{"compound": "KFeF4 (potassium tetrafluoroferrate(III))", "space_group": "Cmcm, no. 63", "method": "r2SCAN+U", "mean Bader charge on potassium atoms [e]": 0.91, "mean Bader charge on iron atoms [e]": 2.15, "mean Bader charge on fluorine atoms [e]": -0.77}
{"compound": "FeBe5", "space_group": "F-43m, no. 216", "method": "r2SCAN", "R at λ = 450 nm [%]": 50, "R at λ = 550 nm [%]": 47, "R at λ = 633 nm [%]": 49, "R at λ = 650 nm [%]": 50}
{"compound": "Mg5NiRh4", "space_group": "P4/mmm, no. 123", "method": "r2SCAN", "modulus of hydrostatic compression [GPa]": 120}
{"compound": "TiNb2Ir", "space_group": "P42/mmc", "method": "r2SCAN", "ΔHf [eV per atom]": -0.56}
{"compound": "MnGaSi", "space_group": "I4/mmm, no. 139", "method": "HSE06", "calculated band gap [eV]": 0.00}
{"compound": "C24H24Cu2N6O12", "space_group": "P-1, no. 2", "method": "r2SCAN+rVV10", "number of electrons in occupied 2p states per C atom": 2.7, "centroid of the occupied C 2p PDOS (E_VBM = 0) [eV]": -5.20, "number of electrons in occupied 2p states per O atom": 4.7, "centroid of the occupied O 2p PDOS (E_VBM = 0) [eV]": -3.62}
{"compound": "RbRhSe2", "space_group": "R-3m, no. 166", "method": "r2SCAN", "effective mass of holes in the a–b plane [m0]": 0.96, "mh* (∥ c) [m0]": 2.3}
{"compound": "LaPdAu", "space_group": "Cmcm, no. 63", "method": "r2SCAN", "DOS at the Fermi level (SOC included) [per eV per atom]": 0.44}